First-principles data

Calculations on the etch step Cl2(g) → Cl (on a further H) + Cl (on the site's own Si and its neighbour Si), with the surface's Si-Si (the named bond) and Si-H parted, which frees HCl (the first reaction of Cl2 near the Si-Si chain bond of (*Si)(*SiH)SiCl2; once the site has reacted with 1 HCl) on (110) surface of silicon with every outermost atom terminated by a single hydrogen atom (lateral cell size: 1.25 nm²) with r2SCAN+rVV10 yield a Cl-Cl distance at the transition state (a bond that the reaction breaks) of 2.16 Å.
Calculations on the etch step Cl2(g) → Cl (on the site's neighbour Ge and the site's own Ge) + Cl (on the site's own Ge), with the surface's Ge-Ge parted (the first reaction of Cl2 near the Ge-Si back bond of (*Ge)(*Si)GeCl2; once the site has reacted with 1 Cl2) on Si0.5Ge0.5(100)-(2×1), with one Cl on each dimer atom (at a site with one Ge that starts bonded to Cl at 2.18, Cl at 2.27, Si at 2.44 and Ge at 2.52 Å, 1.22 nm² cell) with r2SCAN+rVV10 (remark: includes the strain of a crowded layer; one random arrangement of the alloy) yield a Cl-Cl distance at the transition state (a bond that the reaction breaks) of 2.09 Å.